First-principles data

According to r2SCAN-D4//ωB97X-D3(BJ), the gas-phase dissociation SiMe → Si + CH3 (remark: not checked against measurements) has a ΔE_diss(0 K) of 2.82 eV.